DFT results

InGaZnO4 (amorphous, low density, 5.24 g/cm³), In atom (bonded to 5 O; 3.92 Å from the defect) at an O vacancy (charge +2; the missing O was bonded to 2 Ga and 1 Zn; nearest metals Zn at 2.3 Å, Ga at 2.5 Å, Ga at 2.7 Å, In at 3.3 Å and Ga at 3.8 Å) by r²SCAN (remark: not checked against measurements; a learned potential made the glass; includes a lasting rearrangement of the glass; without the cell's charged background, about 0.2 eV higher per unit of positive charge; with the core hole its sign may differ) => ΔEB(In 1s, initial state) with respect to the pristine-film In average 0.15 eV, In 1s binding energy shift without final-state effects, relative to the same atom in the absence of the defect -0.19 eV